Computed values

Within diffusion Monte Carlo on cohesion (with LDA's fixed nodes), Al2(CN2)3 [R-3c] is found to have a cohesive energy by diffusion Monte Carlo of 5.84 eV per atom.

CoHfS3 [P21/m] was studied in r²SCAN+rVV10, where its largest atomic moment equals 2.14 μB and its magnetisation equals 0.00 T.

Within r2SCAN, TaNb7Mn16Sn8 [F-43m] is found to have a theoretical band gap of 0.00 eV.

Within r2SCAN, Ca2SBr2 [R-3m] is found to have a density of 3.09 g/cm³, an energy above competing phases of 10 meV/atom and a cohesive energy of 4.32 eV/atom.

Within r2SCAN, P4O10 (phosphorus pentoxide) [I-43m] is found to have an electronic permittivity by r2SCAN of 1.97.

LaAu3Zn5 [P63/m] was studied in r2SCAN, where its net magnetic moment equals 0.00 μB per atom.

Within r2SCAN, Ag3B2 [P-1] is found to have a volume of 13.3 Å³ per atom.

Within r2SCAN, Ta2MoSi2N6 [P63/mmc] is found to have a formation energy of -1.11 eV per atom.

NiHf2O6 [P21212] was studied in r²SCAN+U, where its formation energy equals -2.74 eV per atom.

Ta3BC2 [Pmmn] was studied in r2SCAN, where its volume equals 11.2 Å³ per atom.

ordered Ba0.75Sr0.25MgF4 [Cm] was studied in r2SCAN, where its net magnetic moment equals 0.00 μB per atom.

La4NiMn3O12 [P-1] was studied in r²SCAN+U, where its largest atomic moment equals 3.83 μB, its magnetisation equals 0.64 T and its lead of parallel spins over the best other order equals 19 meV per magnetic atom.

NiCu2GeP4 [I-4] was studied in r²SCAN+rVV10, where its volume equals 17.3 Å³ per atom.

FeF3 (iron(III) fluoride) [P63/m] was studied in derived from the RPA on the spins' coupling (on r²SCAN+U's orbitals), where its absolute difference in energy between parallel spins and the best other order by the RPA equals 60 meV per magnetic atom.

RhGa3P2 [P3m1] was studied in r²SCAN+rVV10, where its formation energy equals -0.26 eV per atom.

Ca4ZrSi4O14·5H2O [P1] was studied in r²SCAN+rVV10, where its bulk modulus equals 86 GPa.

Within r²SCAN+rVV10, Sc2MgGeP4 [P2/m] is found to have a volume of 20.0 Å³ per atom.

MnBe2Sb [P3m1] was studied in r²SCAN+rVV10, where its formation energy equals 0.01 eV per atom.

Cu5RuO4 [C2/c] was studied in r2SCAN, where its volume equals 12.1 Å³ per atom.

Within r2SCAN, Mn2RuP3 [Pnma] is found to have a shear modulus of 108 GPa and a Young's modulus of 249 GPa.

Sc4PtGa3 [Amm2] was studied in r2SCAN, where its density equals 6.27 g/cm³, its energy above competing phases equals 11 meV/atom, its cohesive energy equals 4.64 eV/atom and its states at Fermi level equals 0.55 per eV per atom.

Si3O6I [R-3m] was studied in r2SCAN, where its density equals 2.94 g/cm³, its energy above competing phases equals 21 meV/atom and its cohesive energy equals 5.93 eV/atom.

2H-niobium disulfide was studied in r2SCAN, where its largest atomic moment equals 0.44 μB, its magnetisation equals 0.00 T and its lead of parallel spins over the best other order equals -6.2 meV per magnetic atom.

Within HSE06, RbInO2 [I-42d] is found to have a theoretical least direct gap of 3.18 eV.

Within r²SCAN+rVV10, Hf2SnO6 [P21/c] is found to have a volume of 11.6 Å³ per atom.

Within r²SCAN+rVV10, Sn2VO4F [P21/c] (remark: the magnetic order is undecided) is found to have a net magnetic moment of 0.25 μB per atom.

Y2Fe2CoIr [C2/m] (double counting: fixed, kelvin: 600) was studied in PBEsol+DMFT at 600 K with a fixed double counting, paramagnetic, where its paramagnet's gap by DMFT equals 0.0 eV, its mass enhancement by DMFT equals 3.20, its electronic heat capacity coefficient γ by DMFT, per formula unit equals 83.2 mJ/(mol K²), its paramagnet's largest lasting local moment along one axis by DMFT equals 1.70 μB and its largest instantaneous local moment along one axis by DMFT equals 2.35 μB.

Within r2SCAN, GaRuO4 [I-4m2] is found to have a volume of 11.6 Å³ per atom.

Rh40Be19Si21 [I4/m] was studied in r2SCAN, where its density equals 8.73 g/cm³, its energy above competing phases equals 28 meV/atom, its cohesive energy equals 5.68 eV/atom and its states at Fermi level equals 0.29 per eV per atom.

Within HSE06, Cr2W2O9 [C2/c] is found to have a theoretical least direct gap of 1.68 eV.

Within r²SCAN+rVV10, Ba3BiP [Pnma] is found to have a net magnetic moment of 0.00 μB per atom.

SrYGaTe4 [P21/m] was studied in r2SCAN, where its formation energy equals -1.26 eV per atom.